[DFT (r2SCAN)] GaZn7Ca2 in P-4m2: density = 5.43 g/cm³, formation energy with respect to competing phases = 33 meV atom⁻¹, cohesive energy = 2.02 eV/atom, DOS at E_F = 0.39 per eV per atom
[r2SCAN+rVV10] AgBr2 in P-1: density = 5.46 g/cm³, formation energy with respect to competing phases = 27 meV atom⁻¹, cohesive energy = 2.33 eV/atom
[DFT (r2SCAN)] MnPd5S in P4/mmm: density = 9.68 g/cm³, formation energy with respect to competing phases = 0 meV atom⁻¹, cohesive energy = 4.17 eV/atom, DOS at E_F = 0.39 per eV per atom
[DFT (r2SCAN)] Pb2ZnZr6 in P-62m: density = 8.35 g/cm³, formation energy with respect to competing phases = 16 meV atom⁻¹, cohesive energy = 4.88 eV/atom, DOS at E_F = 0.90 per eV per atom
[r2SCAN+rVV10] V3Co in Pm-3n: density = 7.21 g/cm³, formation energy with respect to competing phases = -54 meV atom⁻¹, cohesive energy = 5.11 eV/atom, DOS at E_F = 0.50 per eV per atom
[r2SCAN+rVV10] Al3LuC3 in Pbca: density = 5.75 g/cm³, formation energy with respect to competing phases = -88 meV atom⁻¹, cohesive energy = 6.05 eV/atom
[DFT (r2SCAN)] BeLiSb in P63mc: density = 4.50 g/cm³, formation energy with respect to competing phases = 15 meV atom⁻¹, cohesive energy = 2.97 eV/atom
[DFT (r2SCAN)] CrGeO4 in Cmmm: density = 5.53 g/cm³, formation energy with respect to competing phases = 35 meV atom⁻¹, cohesive energy = 5.09 eV/atom, DOS at E_F = 0.10 per eV per atom